{"compound": "TlMgO6I", "space_group": "P312", "system": "pressurized to 8 GPa", "method": "DFT (LDA)", "lowest optical phonon at the zone centre (negative if imaginary) [cm⁻¹]": 80.27}